Calculations on Au7GaBi2 intermetallic (P-4m2) with r2SCAN yield a D(EF) of 0.35 per eV per atom.

Calculations on NaIBr4 (C2/c) with HSE06 yield a theoretical lowest direct bandgap of 2.74 eV, a theoretical energy gap including spin-orbit interaction of 2.59 eV and a theoretical minimum vertical band gap in the presence of SOC of 2.62 eV.

Calculations on MgS2O7 (P-1) with r²SCAN shifted to the HSE06 gap yield a n∞ of 1.54, an electronic dielectric constant of 2.36, a n(589 nm) of 1.55, a Δn (long-wavelength limit) of 0.008, a birefringence at 589 nm of 0.008 and an Abbe's number of 83.

Calculations on lanthanum selenide (La2Se3) (Pnma) with r²SCAN+rVV10 shifted to the HSE06 gap yield a n (E ∥ a, λ = 589 nm) of 3.20, a refractive index at 589 nm for light polarized along b of 3.17 and a c-axis refractive index at 589 nm of 3.26.